r2SCAN+rVV10 run on BeCrO4 (beryllium chromate) (#82) finished: net spin moment = 0.0 μB per atom
r2SCAN run on Sn in Si(001) at +4% strain under H at Δμ = −0.48 eV finished: excess surface free energy per unit area = 0.797 J m-2, clearing threshold in Δμ = -1.08 eV, mean surface stress τ = 0.370 N/m, margin to a phase boundary = 0.25 eV, energy change on segregation = -0.186 eV